PbO2 [I41/amd]
functional: HSE
remark: doubtful
calculated minimum direct band gap: 1.565 eV

Ta3NbCr2 [P4/mmm]
functional: r2SCAN+rVV10
electronic DOS in a window of about ±0.2 eV centered on the Fermi energy: 1.042 states/eV per atom

Fr2Mn2BrCl5 [Amm2], +2.4% [100] uniaxial strain, lateral dimensions fixed
functional: r²SCAN
remark: not the ground state
lowest q = 0 optical phonon frequency ν_opt (minus sign if imaginary): 20.57 cm-1

RbBrF2 [P63/mmc], +1% biaxial strain in the (0001) plane
functional: GGA-PBEsol
calculated minimum direct band gap: 2.836 eV